Crystal & Space group & Case & Method & Remark & Result \\
\hline
In2GaAs2Sb & P1 & Zn substituting for Ga (next to 3 As and 1 Sb), 1 in 6 & DFT (LDA) & doubtful: it includes the strain energy of another functional's geometry & substitution energy 0.43 eV \\
Pt$_{4}$S$_{2}$Se$_{3}$Te$_{3}$ & Pm & - & rVV10 & - & density of states within about 0.4 eV of the Fermi level 0.322 states/eV per atom \\
VGa2Al8 & P-1 & (001) surface, 13.9 Å film & DFT (LDA) & - & density of states within about 0.2 eV of the Fermi level 0.561 states/eV per atom \\
Al$_{3}$CuNi$_{2}$ & P4/mmm & (110)-oriented surface, film thickness 6.1 Å & HSE03 & doubtful: it includes the strain energy of another functional's geometry & surface energy 1.51 J/m² \\
Ga$_{4}$Mg$_{2}$Ca$_{3}$ & C2/m & - & DFT (LDA) & - & density of states within about 0.2 eV of the Fermi level 0.472 states/eV per atom \\
barium zirconate (BaZrO$_{3}$) & R-3c & (10-10)-oriented surface, film thickness 3.4 Å & DFT (PBEsol) & - & electron affinity 1.85 eV \\
PtBa$_{2}$Si & Amm2 & - & DFT (PBEsol) & doubtful & mean Fermi velocity 3.161 10⁵ m/s \\
In$_{3}$Mg$_{4}$ & P6$_{3}$/m & (0001)-oriented surface, film thickness 13.2 Å & DFT (r2SCAN) & - & work function 3.74 eV \\
MnCo4Ga5 & P4/mmm & - & DFT (PBEsol) & - & elastic constant C13 157.4 GPa; elastic constant C33 204.5 GPa; elastic constant C44 120.6 GPa; largest spin moment on one atom 2.378 μB; Poisson's ratio (Hill average) 0.306; longitudinal speed of sound in a polycrystal 5.651 km/s \\
Al$_{2}$SiS & I-42d & (110)-oriented surface, film thickness 11.7 Å & DFT (r2SCAN) & - & ionization potential 5.31 eV \\
NbTa$_{2}$Sc$_{3}$C$_{6}$ & C2/m & - & DFT (r2SCAN) & - & calculated band gap 0.00 eV \\
SrIr2As2 & I4/mmm & (100) surface, 6.1 Å film & DFT (LDA) & doubtful: it includes the strain energy of another functional's geometry & surface energy 1.51 J/m² \\